Within r2SCAN, AgGa3Sn (P21/m) is found to have a 4d-projected electron count per Ag site in the occupied bands of 9.7, an occupied Ag 4d band centre relative to E$_{F}$ of -5.60 eV, a 4s-projected electron count per Ga site in the occupied bands of 1.2, an occupied Ga 4s band centre relative to E$_{F}$ of -6.17 eV, a 4p-projected electron count per Ga site in the occupied bands of 2.1 and an occupied Ga 4p band centre relative to E$_{F}$ of -3.58 eV.

Within r2SCAN, Sr$_{3}$Cu$_{2}$Fe$_{2}$O$_{5}$S$_{2}$ (I4/mmm, #139) is found to have a 3p-projected electron count per S site in the occupied bands of 5.2 and a centre of gravity of the occupied S 3p states with respect to the top of the valence band of -3.85 eV.